DFT results

compound & symmetry & system & theory & mean density of states in a window of roughly ±0.4 eV centred on EF [states/eV per atom] \\
\hline
B5N4As & Imm2 & Zn substituting for B (next to 3 N), 10% Zn & r2SCAN & 0.022 \\